According to r²SCAN, monoclinic IrWO6 (#14) (remark: without LO-TO splitting) has a top zone-centre optical mode of 1010 1/cm.
According to r²SCAN, tetragonal ordered MgSn0.5Si0.5P2 (#82) has an ordinary index of refraction no (E ⊥ c) of 2.791 and a n (E ∥ c) of 2.882.
According to HSE06 with spin–orbit coupling, holes in Bi10Mo3O24 (C2) (remark: The holes are so heavy that they may hop rather than move in bands, which the calculation assumes) has a peak relaxation-time-normalized power factor at 300 K of 4.2 ×10¹⁰ W/(m K² s), a peak relaxation-time-normalized power factor at 600 K of 6.3 ×10¹⁰ W/(m K² s) and a peak relaxation-time-normalized power factor at 900 K of 7.7 ×10¹⁰ W/(m K² s).
According to r²SCAN+rVV10 and r²SCAN, tetragonal Ag2MgSiTe4 (#121) (remark: signs depend on the cell's orientation) has a piezoelectric matrix element e14 (stress-charge form) of -0.09 C m⁻² and a piezoelectric matrix element e36 (stress-charge form) of -0.15 C m⁻².